DFT results

At the PW91 level, Cd4Hg2SSe5 in Cm shows a theoretical gap between filled and empty levels of 0.066 eV.
At the SevenNet-l3i5 (machine-learned potential) level, Ti2PBr in P-6m2 (remark: doubtful: it relaxed to a cell whose proportions differ from the given one's by over 8%) shows a formation energy of -0.92 eV/atom.
According to r2SCAN+rVV10, a nitrogen-on-carbon substitution (N_C) (next to 2 Hf and 4 Ta) in HfTaC2 in P4/mmm (N doping level: 12.5%) has a density of states within about 0.4 eV of the Fermi level of 0.241 states/eV per atom.
According to DFT-PBE, an aluminum-on-germanium substitution (Al_Ge) (site 2 of 2) in HfZrGe2O8 in I-4 (1-in-4 replacement) has a theoretical widest gap near the Fermi level of 3.904 eV and a theoretical gap between filled and empty levels of 0.000 eV.